Relaxed structures from a DFT study of a Ge vacancy near the interface of Al2O3 on Ge(001)

They can include metastable forms and reference structures, such as a clean host or a free molecule. Learned potentials proposed many of the starting structures, and made any amorphous part.

A periodic cell (Al52Ge95H4O90), relaxed in r2SCAN:
241
Lattice="11.3521 0 0 0 11.3521 0 0.9681 0.4424 29.8057" pbc="T T T"
O 8.547 8.718 0.085
Ge 2.088 1.948 0.51
Ge 4.416 4.207 0.476
Ge 5.054 10.552 0.455
Ge 7.504 1.403 0.701
Ge 10.629 4.857 0.755
Ge 1.105 6.525 0.818
Ge 7.482 7.422 0.851
Ge 9.906 9.691 0.876
Ge 3.382 0.31 1.899
Ge 6.005 2.918 1.926
Ge 0.344 3.012 1.93
Ge 3.117 5.725 1.957
Ge 5.873 8.786 2.011
Ge 8.884 5.835 2.117
Ge 0.28 8.46 2.077
Ge 8.814 0.047 2.198
Ge 1.804 10.1 3.235
Ge 4.515 7.228 3.349
Ge 10.343 1.523 3.396
Ge 7.386 4.381 3.384
Ge 4.679 1.572 3.514
Ge 1.816 4.279 3.47
Ge 10.236 7.21 3.632
Ge 7.389 9.981 3.561
Ge 0.418 0.109 4.8
Ge 8.868 2.947 4.79
Ge 5.99 5.83 4.799
Ge 3.14 8.659 4.782
Ge 6.038 0.108 4.929
Ge 3.219 2.93 4.93
Ge 0.373 5.717 4.875
Ge 8.824 8.621 4.992
Ge 1.759 7.205 6.244
Ge 1.805 1.485 6.31
Ge 7.493 1.539 6.281
Ge 10.29 4.324 6.271
Ge 4.627 4.411 6.283
Ge 7.408 7.166 6.328
Ge 4.588 10.018 6.267
Ge 10.307 10.073 6.271
Ge 8.899 0.122 7.722
Ge 0.359 2.919 7.708
Ge 6.073 2.977 7.673
Ge 8.878 5.74 7.697
Ge 3.201 5.825 7.702
Ge 0.332 8.596 7.666
Ge 6.004 8.613 7.723
Ge 3.225 11.425 7.723
Ge 4.684 1.533 9.091
Ge 7.494 4.345 9.137
Ge 1.795 4.364 9.116
Ge 10.279 7.172 9.125
Ge 1.777 9.973 9.059
Ge 7.446 10.038 9.133
Ge 10.311 1.522 9.151
Ge 4.615 7.208 9.165
Ge 3.251 2.921 10.519
Ge 6.053 5.755 10.535
Ge 0.453 11.436 10.479
Ge 8.856 2.886 10.587
Ge 0.383 5.771 10.571
Ge 8.863 8.605 10.554
Ge 3.187 8.653 10.562
Ge 6.046 11.475 10.596
Ge 2.055 1.267 11.912
Ge 10.353 4.261 11.946
Ge 10.399 10.016 11.864
Ge 4.769 4.236 11.954
Ge 1.788 7.222 12.01
Ge 7.377 7.225 11.98
Ge 4.301 10.342 11.971
Ge 7.45 1.542 12.102
Ge 3.332 5.715 13.244
Ge 0.497 2.687 13.348
Ge 5.752 8.776 13.324
Ge 9.063 11.425 13.307
Ge 8.885 5.714 13.36
Ge 0.441 8.761 13.444
Ge 5.845 2.714 13.645
Ge 7.494 9.999 14.527
Ge 1.972 4.191 14.594
Ge 10.323 7.209 14.655
Ge 2.091 10.227 14.745
Ge 7.503 4.219 14.773
Ge 4.524 7.179 14.797
Ge 10.517 1.351 14.971
Ge 11.854 5.72 15.827
Ge 6.336 6.002 15.989
Ge 8.669 8.447 16.013
Ge 7.209 0.446 16.081
Ge 8.66 2.466 16.105
Ge 2.723 8.308 16.144
Ge 3.16 2.643 16.248
Ge 0.803 11.56 16.582
O 7.499 7.202 16.713
H 11.088 4.982 16.945
O 1.462 6.948 16.869
Ge 5.28 1.516 16.975
O 1.749 1.86 17.196
O 5.986 3.178 17.35
O 9.168 9.344 17.399
H 7.755 11.302 17.419
O 3.453 9.082 17.514
O 3.387 3.699 17.714
O 5.726 5.893 17.718
O 8.729 2.553 17.975
O 6.385 9.181 18.14
O 11.62 10.991 18.127
Al 5.029 4.374 18.423
Al 6.563 7.391 18.514
Al 1.752 3.172 18.603
Al 0.899 6.769 18.599
Al 4.701 9.16 18.664
O 5.819 1.236 18.804
Al 7.077 2.594 18.817
O 1.541 5.103 18.922
O 11.349 3.073 19.014
Al 8.36 9.37 18.978
O 1.202 8.318 19.228
O 10.653 6.233 19.346
O 8.062 7.616 19.427
Al 11.642 9.772 19.408
Al 9.823 2.255 19.54
O 5.02 7.703 19.592
O 6.462 3.993 19.67
O 4.394 10.484 19.828
O 4.245 4.849 19.903
O 10.005 9.184 19.89
Al 11.146 4.617 20.048
O 7.655 10.686 19.962
Al 5.986 11.321 20.022
O 8.01 1.969 20.226
O 2.423 3.029 20.258
Al 2.586 4.941 20.414
Al 9.718 7.448 20.352
O 10.147 0.741 20.568
O 9.694 3.776 20.68
O 1.301 10.72 20.7
Al 5.542 4.442 21.149
O 2.864 6.604 21.123
Al 3.053 10.516 21.051
Al 8.323 0.368 21.347
Al 4.447 7.486 21.255
O 0.958 4.987 21.368
Al 11.524 0.456 21.634
Al 8.317 3.157 21.561
O 6.242 0.514 21.689
O 5.57 6.132 21.722
O 8.729 6.926 21.822
O 11.1 7.426 21.752
Al 2.653 2.378 21.886
O 3.424 0.678 21.974
Al 1.315 6.654 21.968
O 3.511 9.032 21.951
O 4.528 3.278 22.061
O 6.258 8.492 22.127
O 0.903 1.889 22.327
O 7.176 4.239 22.314
Al 7.027 6.933 22.275
O 8.682 1.718 22.534
O 8.371 10.39 22.705
Al 4.973 0.709 22.907
Al 9.971 7.106 23.075
O 11.21 10.892 23.141
Al 6.778 9.711 23.247
O 2.529 3.25 23.495
O 1.673 6.746 23.623
Al 3.877 9.144 23.703
O 5.182 10.455 23.682
Al 4.251 3.459 23.817
Al 0.844 2.695 24.048
O 7.36 6.431 23.959
Al 9.71 10.27 23.963
Al 7.059 4.584 24.104
O 10.338 5.8 24.248
O 9.903 8.473 24.183
O 4.83 1.829 24.269
Al 8.814 1.849 24.252
O 10.244 2.899 24.403
O 4.444 7.677 24.372
O 5.252 4.794 24.506
Al 1.025 10.915 24.531
O 7.338 2.781 24.58
O 2.602 10.054 24.6
Al 12.089 5.93 24.739
O 7.098 9.069 24.922
O 1.277 1.233 25.042
O 8.998 11.591 24.984
O 0.824 4.238 25.176
Al 9.903 4.398 25.395
Al 4.862 6.381 25.418
Al 7.638 7.403 25.419
O 11.211 10.055 25.564
O 8.122 4.727 25.682
Al 10.69 8.262 25.948
Al 5.163 1.456 26.014
O 11.977 6.975 26.159
O 6.564 11.711 26.183
O 3.707 0.575 26.42
Al 7.276 3.253 26.351
O 9.035 7.621 26.445
Al 6.421 9.96 26.362
Al 3.218 10.141 26.354
O 6.308 6.857 26.481
O 2.747 3.1 26.624
Al 2.113 1.441 26.743
O 3.732 5.885 26.684
Al 8.382 11.689 26.739
O 5.618 2.974 26.792
O 8.476 2.154 26.941
Al 0.894 3.836 26.956
O 10.427 4.043 27.046
O 2.727 8.505 26.951
O 4.85 9.595 26.956
O 1.686 10.973 27.213
Al 2.118 6.83 27.27
O 7.925 9.967 27.363
Al 11.261 10.577 27.43
O 11.931 2.166 27.487
Al 3.457 4.343 27.59
O 9.983 11.751 27.55
O 10.704 8.918 27.651
Al 10.13 2.273 27.771
O 1.765 5.079 27.858
Al 8.986 8.66 27.988
Al 6.389 6.805 28.293
Al 3.86 8.604 28.428
O 6.256 5.162 28.864
O 7.991 7.449 28.919
H 5.569 10.488 28.919
O 2.62 1.36 28.97
O 2.54 7.317 28.968
Al 2.131 11.043 28.989
O 5.232 7.778 29.053
H 11.012 5.021 29.191
O 3.966 3.766 29.343
O 11.766 10.794 29.295
O 9.628 2.578 29.443
O 3.287 9.916 29.444
O 7.351 0.719 29.676

A periodic cell (Al52Ge95H4O90, charge -1, net moment 1 μB), relaxed in r2SCAN:
241
Lattice="11.3521 0 0 0 11.3521 0 0.9681 0.4424 29.8057" pbc="T T T"
O 8.522 8.73 0.085
Ge 5.038 10.54 0.445
Ge 2.073 1.942 0.52
Ge 4.407 4.21 0.479
Ge 7.486 1.401 0.698
Ge 10.616 4.853 0.752
Ge 1.093 6.521 0.818
Ge 7.471 7.42 0.841
Ge 9.887 9.687 0.878
Ge 3.364 0.291 1.892
Ge 5.99 2.914 1.929
Ge 0.324 3.009 1.934
Ge 3.1 5.719 1.962
Ge 5.857 8.774 2.005
Ge 8.869 5.831 2.113
Ge 0.259 8.453 2.074
Ge 8.795 0.045 2.196
Ge 1.78 10.086 3.239
Ge 10.318 1.52 3.4
Ge 7.373 4.378 3.386
Ge 4.5 7.219 3.353
Ge 4.654 1.556 3.505
Ge 1.795 4.276 3.475
Ge 10.221 7.206 3.631
Ge 7.371 9.974 3.557
Ge 0.391 0.101 4.798
Ge 8.842 2.939 4.8
Ge 5.971 5.818 4.803
Ge 3.12 8.644 4.784
Ge 6.008 0.095 4.92
Ge 3.193 2.908 4.919
Ge 0.353 5.718 4.88
Ge 8.81 8.619 4.989
Ge 1.774 1.474 6.308
Ge 7.447 1.527 6.281
Ge 10.273 4.32 6.272
Ge 4.602 4.376 6.271
Ge 1.747 7.193 6.26
Ge 7.394 7.164 6.322
Ge 4.566 10.004 6.268
Ge 10.281 10.075 6.282
Ge 8.845 0.121 7.719
Ge 0.34 2.916 7.703
Ge 6.022 2.947 7.693
Ge 8.853 5.732 7.689
Ge 3.183 5.768 7.693
Ge 0.328 8.61 7.67
Ge 5.992 8.605 7.714
Ge 3.199 11.416 7.714
Ge 4.628 1.498 9.132
Ge 10.25 1.542 9.125
Ge 1.803 4.308 9.145
Ge 7.452 4.332 9.126
Ge 4.611 7.156 9.118
Ge 10.275 7.165 9.092
Ge 1.766 9.996 9.084
Ge 7.403 10.042 9.155
Ge 0.37 11.478 10.433
Ge 6.048 5.744 10.538
Ge 0.375 5.756 10.516
Ge 3.192 8.574 10.482
Ge 8.852 8.583 10.508
Ge 3.203 2.841 10.613
Ge 8.827 2.929 10.586
Ge 5.982 11.449 10.641
Ge 10.368 10.014 11.794
Ge 10.306 4.348 11.939
Ge 1.796 7.185 11.932
Ge 1.795 1.328 12.024
Ge 4.691 4.291 11.986
Ge 7.423 7.193 11.969
Ge 4.386 10.076 11.99
Ge 7.461 1.514 12.093
Ge 11.684 2.821 13.327
Ge 3.289 5.768 13.309
Ge 5.87 8.629 13.273
Ge 0.678 8.949 13.255
Ge 9.07 11.403 13.297
Ge 9.031 5.901 13.355
Ge 6.167 3.065 13.578
Ge 2.606 10.873 13.675
Ge 7.455 10.029 14.501
Ge 1.821 4.287 14.601
Ge 10.464 7.493 14.621
Ge 4.511 7.269 14.835
Ge 10.59 1.251 14.918
Ge 7.814 4.357 14.88
Ge 5.359 2.148 15.821
Ge 11.776 5.862 15.831
Ge 6.392 6.062 15.984
Ge 8.675 8.573 15.999
Ge 6.973 0.432 16.067
Ge 8.704 2.271 16.138
Ge 3.039 2.821 16.187
Ge 2.52 8.576 16.154
O 7.567 7.265 16.678
Ge 1.071 11.459 16.684
H 10.89 5.112 16.851
O 1.413 6.959 16.933
O 1.805 1.911 17.232
O 6 3.207 17.206
O 9.105 9.512 17.388
O 3.465 9.182 17.484
H 7.029 11.348 17.509
O 3.396 3.77 17.677
O 5.796 5.909 17.71
O 8.722 2.422 17.983
O 6.396 9.171 18.154
O 11.713 10.97 18.189
Al 5.07 4.349 18.366
Al 6.554 7.399 18.537
Al 1.783 3.185 18.62
Al 0.912 6.762 18.64
Al 4.703 9.202 18.659
Al 7 2.453 18.799
O 5.779 1.255 19.011
O 11.366 3.065 19.018
O 1.546 5.093 18.953
Al 8.342 9.386 18.978
O 1.243 8.296 19.307
O 10.662 6.224 19.367
O 8.073 7.62 19.421
Al 9.829 2.247 19.535
Al 11.674 9.75 19.466
O 6.483 3.953 19.587
O 4.993 7.713 19.569
O 4.278 4.845 19.856
O 10.018 9.171 19.872
O 4.407 10.44 19.903
O 7.665 10.675 20
Al 11.176 4.606 20.061
Al 5.982 11.338 20.112
O 8.043 1.946 20.251
O 2.449 3.034 20.27
Al 9.722 7.446 20.348
Al 2.632 4.937 20.423
O 10.19 0.723 20.569
O 9.723 3.765 20.691
O 1.317 10.7 20.756
Al 5.58 4.431 21.083
Al 3.068 10.493 21.088
O 2.91 6.58 21.158
Al 8.43 0.342 21.326
Al 4.478 7.499 21.251
O 0.985 4.985 21.387
Al 8.346 3.133 21.558
Al 11.552 0.457 21.658
O 5.623 6.13 21.668
O 8.738 6.955 21.828
O 11.119 7.422 21.752
Al 2.682 2.379 21.888
O 6.257 11.632 21.879
O 3.427 0.669 22.009
O 4.551 3.298 22.044
Al 1.341 6.656 21.97
O 3.495 9.007 21.993
O 6.224 8.511 22.111
O 0.925 1.896 22.337
O 7.198 4.217 22.292
Al 7.034 6.971 22.27
O 8.723 1.695 22.538
O 8.44 10.359 22.674
Al 4.928 0.647 22.997
Al 9.992 7.107 23.071
Al 6.746 9.833 23.131
O 11.217 10.901 23.163
O 2.555 3.251 23.5
O 1.667 6.769 23.634
Al 3.846 9.095 23.741
Al 4.279 3.465 23.793
O 5.119 10.413 23.797
O 7.36 6.436 23.945
Al 0.866 2.697 24.049
Al 9.711 10.257 23.964
Al 7.076 4.584 24.075
O 10.345 5.793 24.245
O 9.936 8.464 24.19
O 4.822 1.835 24.291
Al 8.827 1.841 24.252
O 10.257 2.894 24.414
O 4.429 7.628 24.385
O 5.275 4.784 24.507
O 7.344 2.773 24.562
O 2.574 10.031 24.626
Al 1.018 10.913 24.552
Al 12.092 5.931 24.74
O 7.108 9.108 24.85
O 8.992 11.581 24.985
O 1.286 1.234 25.052
O 0.843 4.239 25.178
Al 9.903 4.396 25.39
Al 4.877 6.353 25.428
Al 7.625 7.451 25.377
O 11.201 10.058 25.585
O 8.126 4.718 25.664
Al 10.688 8.258 25.949
Al 5.149 1.467 26.034
O 11.977 6.97 26.169
O 6.554 11.727 26.178
Al 7.275 3.248 26.326
Al 6.405 9.969 26.291
O 3.7 0.575 26.439
O 9.019 7.631 26.424
Al 3.217 10.139 26.36
O 6.319 6.872 26.469
O 2.741 3.091 26.648
O 3.746 5.873 26.703
Al 8.37 11.685 26.732
Al 2.103 1.435 26.755
O 5.622 2.982 26.801
O 8.474 2.152 26.929
O 4.853 9.594 26.945
Al 0.892 3.833 26.958
O 10.426 4.046 27.044
O 2.73 8.499 26.959
O 1.676 10.967 27.223
Al 2.121 6.824 27.274
O 7.901 9.963 27.332
Al 11.247 10.571 27.437
O 11.918 2.163 27.491
Al 3.455 4.337 27.604
O 9.966 11.745 27.562
O 10.688 8.909 27.66
Al 10.118 2.272 27.768
O 1.763 5.077 27.864
Al 8.962 8.662 27.963
Al 6.387 6.808 28.279
Al 3.864 8.603 28.426
O 6.244 5.169 28.867
O 7.988 7.446 28.908
H 5.569 10.479 28.902
O 2.601 1.353 28.981
O 2.543 7.311 28.972
Al 2.121 11.035 28.993
O 5.234 7.778 29.053
H 11 5.017 29.188
O 11.756 10.787 29.301
O 9.607 2.581 29.439
O 3.958 3.758 29.354
O 3.285 9.913 29.442
O 7.331 0.717 29.676

A periodic cell (Al52Ge95H4O90, charge -3, net moment 1 μB), relaxed in r2SCAN:
241
Lattice="11.3521 0 0 0 11.3521 0 0.9681 0.4424 29.8057" pbc="T T T"
O 8.542 8.77 0.091
Ge 4.429 4.243 0.44
Ge 2.18 2.013 0.511
Ge 5.063 10.531 0.508
Ge 7.496 1.407 0.733
Ge 10.63 4.837 0.804
Ge 1.095 6.527 0.83
Ge 7.495 7.452 0.851
Ge 9.911 9.721 0.901
Ge 3.326 0.253 1.893
Ge 5.968 2.919 1.932
Ge 0.349 2.966 1.929
Ge 3.113 5.716 1.965
Ge 8.866 5.827 2.129
Ge 0.265 8.456 2.105
Ge 5.88 8.77 2.062
Ge 8.81 0.06 2.241
Ge 1.806 10.058 3.296
Ge 10.333 1.535 3.444
Ge 7.362 4.367 3.403
Ge 4.501 7.208 3.391
Ge 4.638 1.534 3.504
Ge 1.791 4.268 3.479
Ge 7.39 9.98 3.605
Ge 10.216 7.204 3.654
Ge 0.402 0.091 4.828
Ge 8.823 2.928 4.834
Ge 5.967 5.8 4.835
Ge 3.111 8.606 4.843
Ge 3.19 2.902 4.93
Ge 0.352 5.711 4.905
Ge 6.003 0.097 4.954
Ge 8.818 8.615 5.035
Ge 1.774 1.476 6.346
Ge 7.444 1.526 6.337
Ge 10.259 4.313 6.301
Ge 4.59 4.364 6.306
Ge 1.743 7.174 6.319
Ge 4.56 9.996 6.306
Ge 10.299 10.078 6.319
Ge 7.382 7.159 6.359
Ge 0.328 2.913 7.748
Ge 5.989 2.928 7.737
Ge 8.847 5.73 7.726
Ge 3.173 5.755 7.74
Ge 0.335 8.616 7.721
Ge 8.872 0.117 7.762
Ge 5.985 8.603 7.764
Ge 3.194 11.413 7.759
Ge 7.435 4.316 9.148
Ge 10.27 7.173 9.133
Ge 4.616 1.483 9.203
Ge 10.292 1.507 9.208
Ge 1.801 4.304 9.188
Ge 4.577 7.167 9.178
Ge 1.77 9.997 9.153
Ge 7.418 10.049 9.182
Ge 8.809 2.912 10.602
Ge 6.032 5.74 10.557
Ge 0.37 5.776 10.553
Ge 8.848 8.59 10.554
Ge 3.233 8.65 10.585
Ge 0.465 11.504 10.577
Ge 3.117 2.786 10.659
Ge 5.959 11.378 10.686
Ge 10.249 4.38 11.931
Ge 10.363 10.031 11.854
Ge 4.637 4.264 11.954
Ge 1.775 7.241 11.979
Ge 7.361 7.227 11.996
Ge 7.434 1.486 12.106
Ge 4.249 10.262 12.169
Ge 1.918 1.271 12.28
Ge 11.609 2.82 13.263
Ge 3.252 5.74 13.28
Ge 8.922 5.863 13.335
Ge 5.794 8.684 13.26
Ge 9.042 11.409 13.35
Ge 0.481 8.831 13.396
Ge 6.083 3.024 13.572
Ge 1.752 4.264 14.528
Ge 7.421 10.007 14.534
Ge 2.211 10.319 14.59
Ge 10.335 7.352 14.664
Ge 7.753 4.301 14.84
Ge 4.565 7.148 14.804
Ge 10.536 1.331 14.958
Ge 11.781 5.815 15.834
Ge 5.321 2.101 15.853
Ge 6.405 5.99 15.959
Ge 8.632 8.527 16.015
Ge 6.983 0.432 16.104
Ge 8.654 2.317 16.111
Ge 2.95 2.726 16.054
Ge 2.761 8.359 16.09
Ge 0.876 11.497 16.561
O 7.519 7.216 16.717
H 11 5.077 16.944
O 1.451 6.978 16.877
O 1.755 1.844 17.172
O 5.926 3.191 17.324
O 9.092 9.468 17.393
O 3.271 3.768 17.53
O 3.474 9.116 17.488
H 7.066 11.413 17.57
O 5.751 5.856 17.691
O 8.695 2.527 17.934
O 6.406 9.146 18.149
O 11.665 10.947 18.116
Al 4.853 4.367 18.168
Al 6.56 7.36 18.502
Al 1.753 3.157 18.557
Al 0.933 6.753 18.599
Al 4.716 9.171 18.65
Al 6.981 2.446 18.81
O 1.6 5.099 18.907
O 11.365 3.061 18.985
Al 8.319 9.352 18.977
O 5.729 1.291 19.117
O 10.681 6.209 19.34
O 1.234 8.285 19.282
O 8.073 7.578 19.406
Al 11.664 9.745 19.408
Al 9.826 2.232 19.498
O 4.999 7.677 19.551
O 4.373 4.727 19.786
O 10.017 9.153 19.858
O 4.411 10.407 19.89
O 6.815 3.831 19.954
Al 11.141 4.584 20.045
O 7.641 10.617 20.024
O 8.123 1.778 20.102
Al 5.978 11.316 20.14
O 2.467 3.004 20.202
Al 9.73 7.427 20.33
Al 2.679 4.889 20.363
O 10.248 0.703 20.559
O 9.666 3.749 20.61
O 1.331 10.689 20.706
Al 5.611 4.44 21.124
O 2.941 6.526 21.11
Al 3.07 10.485 21.065
Al 4.486 7.512 21.246
Al 8.504 0.347 21.265
Al 8.107 3.213 21.289
O 1.002 4.934 21.332
Al 11.599 0.444 21.639
O 5.609 6.146 21.656
O 11.132 7.372 21.73
O 8.732 6.984 21.822
Al 2.677 2.402 21.864
Al 1.358 6.595 21.929
O 6.195 11.548 21.918
O 3.408 0.672 21.992
O 4.492 3.359 22.037
O 3.479 8.998 21.985
O 6.213 8.52 22.098
O 0.935 1.904 22.307
Al 7.027 6.975 22.278
O 8.561 1.784 22.408
O 7.186 4.28 22.371
O 8.461 10.394 22.64
Al 4.876 0.629 23.02
Al 9.992 7.127 23.057
Al 6.729 9.895 23.07
O 11.239 10.915 23.15
O 2.529 3.267 23.49
O 1.696 6.712 23.59
Al 3.822 9.101 23.745
Al 4.25 3.501 23.798
O 5.082 10.409 23.825
Al 9.712 10.294 23.943
Al 0.843 2.71 24.028
O 7.346 6.476 23.96
Al 8.783 1.892 24.11
Al 7.077 4.609 24.111
O 10.339 5.821 24.231
O 9.955 8.498 24.161
O 4.806 1.865 24.265
O 10.242 2.903 24.34
O 4.417 7.635 24.363
O 5.258 4.809 24.517
O 7.337 2.788 24.589
O 2.559 10.052 24.627
Al 1.013 10.947 24.561
Al 12.084 5.954 24.724
O 7.116 9.163 24.814
O 8.995 11.657 24.919
O 1.275 1.267 25.052
O 12.144 4.257 25.16
Al 9.912 4.393 25.353
Al 4.879 6.385 25.426
Al 7.618 7.513 25.368
O 11.19 10.096 25.581
O 8.14 4.735 25.665
Al 10.682 8.305 25.936
Al 5.16 1.509 26.013
O 6.56 0.416 26.132
O 11.978 7.027 26.124
Al 7.291 3.265 26.344
Al 6.407 10.017 26.261
O 3.705 0.622 26.415
O 9.016 7.693 26.41
Al 3.224 10.186 26.363
O 6.322 6.915 26.462
O 2.724 3.147 26.608
O 3.726 5.934 26.682
Al 8.386 11.735 26.682
Al 2.115 1.484 26.774
O 5.629 3.015 26.782
Al 12.221 3.859 26.944
O 4.86 9.63 26.921
O 8.452 2.173 27.001
O 10.406 4.043 27.019
O 2.724 8.545 26.953
O 1.687 11.015 27.228
Al 2.099 6.879 27.263
O 7.914 10.018 27.293
Al 11.266 10.603 27.45
O 9.985 0.421 27.518
O 11.925 2.198 27.509
Al 3.418 4.407 27.568
O 10.699 8.942 27.656
Al 10.117 2.288 27.788
O 1.723 5.135 27.81
Al 8.967 8.727 27.964
Al 6.407 6.847 28.278
Al 3.843 8.629 28.429
O 6.367 5.218 28.893
O 7.986 7.529 28.903
O 2.649 1.425 28.955
O 2.502 7.355 28.97
O 5.202 7.771 29.025
H 5.643 10.411 28.972
Al 2.139 11.113 29.012
O 3.993 3.897 29.236
H 11.026 5.029 29.227
O 11.77 10.833 29.309
O 3.289 9.96 29.418
O 9.638 2.562 29.471
O 7.361 0.698 29.719
